Formula & Space group & Case & Method & Remark & Q at fixed vacancy concentration [eV] \\
\hline
scandium trialuminide & #221 & rhodium diffusing by the vacancy mechanism, occupying the Al lattice site, associated with a missing Al atom & RPBE on r2SCAN geometries & the same calculation in r2SCAN missed its lab check & 1.57 \\
NiSi & Pnma & Cu migration by the vacancy mechanism, on Si's site, paired with a vacancy of Si, axes b < a < c & RPBE on r2SCAN geometries & the same calculation in r2SCAN missed its lab check & 1.23 \\